First-principles data

Q: What does r2SCAN+rVV10 give for the reaction Si(nPr)(OMe)3 → Si(nPr)(OMe)2* + OMe* (Si(nPr)(OMe)3 = trimethoxy(propyl)silane) on bare Ru(0001) (1.01 nm² cell)?
A: The Bader charge of the reacting Ru atom at the transition state is -0.24 e, the Bader charge of the reacting Si atom at the transition state is 2.38 e and the Bader charge of the reacting O atom at the transition state is -1.18 e.